{"compound": "In-Ga-Zn oxide (amorphous, 2:2:1 metal atomic ratio)", "system": "H atom (neighbours Ga at 1.75 Å (which has 4 O), Zn at 1.85 Å (4 O), In at 2.04 Å (5 O); nearest O at 2.40 and 2.49 Å) at interstitial H (charge -1; as H on metal; nearest metals Ga at 1.8 Å, Zn at 1.9 Å, In at 2.0 Å, Ga at 3.3 Å and Zn at 3.7 Å)", "method": "DFT (r2SCAN)", "remark": "such values missed their lab check, which had only other elements; a learned potential made the glass; usually not the lowest form at this charge", "²H quadrupolar coupling constant (C_Q) [MHz]": -0.033, "η (EFG)": 0.56}
{"compound": "gas-phase reaction SiF3N(CH3)2 → CH3NCH2 + SiHF3", "method": "PBE0-D3(BJ)", "remark": "not checked against measurements", "enthalpy change for the reaction at 298 K [kJ mol⁻¹]": 178.3, "molar reaction entropy at 298 K, 1 bar [J/(mol K)]": 159}